First-principles data

| Formula | Space group | Theory | ΔE_f [eV/atom] |
|---|---|---|---|
| Co4Pt5 | I4/mmm | r2SCAN | -0.1 |
| LiZr3Co8 | R3m | r2SCAN | -0.2 |